We ran PBEsol on MgZnCdHgTe$_{4}$ (space group I-4, #82) and found that its c$_{33}$ is 55.48 GPa, its c$_{44}$ is 20.85 GPa, its largest normal-mode wavenumber at the simulation cell's Brillouin-zone center is 254.0 1/cm, its ΔE$_{mix}$ vs. I-4 MgCd$_{2}$HgTe$_{4}$ and I-4 MgZn$_{2}$HgTe$_{4}$ is 1.528 meV/atom, its polycrystalline Poisson's ratio ν (Hill average) is 0.338 and its polycrystalline longitudinal sound velocity is 3.271 km s⁻¹. We ran MVS on La$_{2}$Rh$_{3}$Co$_{2}$B$_{4}$ (space group Fmmm, #69) and found that its density of states N(E) averaged over approximately E$_{F}$ ± 0.4 eV is 0.399 states/eV per atom. We ran vdW-DF-cx on the (100) surface of Fe2TlS2 (space group I4/mmm) (7.3 Å film) (remark: doubtful: it includes the strain energy of another functional's geometry) and found that its surface energy per unit area is 1.05 J/m^2. We ran HSE06 on the (10-10) surface of MnPtF6 (space group R-3) (7.6 Å film) (remark: not the ground state) and found that its maximum spin magnetic moment on a single atom is 3.649 μB.